## biaxially strained (−1.5%) clean Si(001)-(2×1), neutral Sb atom on Si's site, 2.29 nm² simulation cell
HSE06-D3(BJ)//r2SCAN+rVV10 results
remark: r2SCAN+rVV10 missed its lab check; its electronic state is in doubt; may include the trapping of the dopant's carrier
ΔE(9→6), negative when favorable: -0.14 eV

## 2×1-reconstructed, hydrogen-passivated silicon (001) surface under +1.5% epitaxial strain, neutral Sn atom on Si's site, computational cell spanning 2.44 nm^2
rev-vdW-DF2//r2SCAN+rVV10 results
remark: r2SCAN+rVV10 missed its lab check
segregation energy from the ninth atomic layer to the sixth atomic layer (negative if favourable): -0.01 eV

## Br-covered Si(001)-2×1, neutral C atom on Si's site, 2.36 nm² cell
RPBE//r2SCAN+rVV10 results
remark: r2SCAN+rVV10 missed its lab check
ΔE(9→6), negative when favorable: -0.03 eV

## clean Ge(001)-(2×1), neutral Si atom on Ge's site, 1.28 nm² simulation cell
r2SCAN+rVV10 results
remark: this method missed its lab check
ΔE(9→6), negative when favorable: 0.00 eV

## Br-covered Si(001)-2×1, neutral As atom on Si's site, 2.36 nm² cell
RPBE//r2SCAN+rVV10 results
remark: r2SCAN+rVV10 missed its lab check
ΔE(9→6), negative when favorable: 0.01 eV
segregation energy from the ninth atomic layer to the top atomic layer, with that site's Br gone to the gas as ½ Br2 (negative if favourable): -0.14 eV